DFT results

Crystal	System	Method	Remark	C_Q(¹⁷O) [MHz]	Quadrupolar asymmetry
InGaZnO4 in a low-density amorphous state at 4.75 g/cm³	O atom (bonded to 2 In and 1 Zn at 1.97 to 2.15 Å), quenched, defect-free, sample ID 3	DFT-r2SCAN	such values missed their lab check; a learned potential made the glass	6.44	0.55